DFT results

[DFT-PBEsol] L12 FePd₃(3 1 1) surface, 4.6 Å film: specific surface energy = 2.0 J m⁻²
[r2SCAN+SOC] YAlSi(1 1 0) surface (#109), 4.3 Å film (remark: doubtful: it includes the strain energy of another functional's geometry): specific surface energy = 1.2 J m⁻²
[MACE-MPA-0 (machine-learned potential)] NaO₄I(0 0 1) surface (#15), 11.7 Å film: specific surface energy = 0.1 J m⁻²
[MACE-MPA-0 (machine-learned potential)] MnAl₄(1 1 0) surface (#87), 4.4 Å film: specific surface energy = 1.4 J m⁻²
[DFT-r2SCAN] CoNi₃(11-20) surface (#166), 7.3 Å film: specific surface energy = 2.5 J m⁻²
[r2SCAN+SOC] Ti₄CSb₂(0 0 1) surface (#139), 21.0 Å film: specific surface energy = 0.7 J m⁻²
[HISS] W₄Mn(1 0 0) surface (#87), 6.9 Å film (remark: doubtful: it includes the strain energy of another functional's geometry): specific surface energy = 3.3 J m⁻²
[EAM (force field)] MoPtPdNi(1 1 0) surface (#99), 7.7 Å film: specific surface energy = 2.0 J m⁻²
[DFT-r2SCAN] Al₂GaB₃N₆(10-10) surface (#157), 8.6 Å film: specific surface energy = 1.0 J m⁻²
[vdW-DF3-opt2] zinc tantalate(1 0 0) surface (#136), 9.5 Å film (remark: doubtful: it includes the strain energy of another functional's geometry): specific surface energy = 1.2 J m⁻²
[DFT-HSE06] Sc₂CuGa₃(11-20) surface (#156), 6.3 Å film (remark: doubtful: it includes the strain energy of another functional's geometry): specific surface energy = 1.5 J m⁻²
[DFT-r2SCAN] Fe₃GaAl₂(1 1 0) surface (#123), 8.1 Å film (remark: doubtful: it includes the strain energy of another functional's geometry): specific surface energy = 1.2 J m⁻²